Calculations on AlN (#216) with MACE-MPA-0+D3(BJ) (machine-learned potential) yield a bulk modulus K of 211 GPa. In experiments on AlN (wurtzite, P63mc), the bulk modulus is 210 GPa (300 K, adiabatic, derived from single-crystal stiffnesses).